Calculated properties

According to r2SCAN meta-GGA, the recoil ejection of SiHF from the surface of Si(110), with one H on each top Si atom, then modified (added HF: 0.8 per nm²) (kick along the outward normal to the group SiHF as a whole, which has 2 Si-Si bonds to the surface and whose Si lies 1.45 Å below the highest atom, 1.25 nm² cell at 0 K) has a mean length of its Si-Si bonds to the surface before the kick of 2.37 Å, a length of the group's internal Si-H bond before the kick of 1.49 Å, a length of the group's internal Si-F bond before the kick of 1.62 Å and an initial net Bader charge of the group of -0.12 e.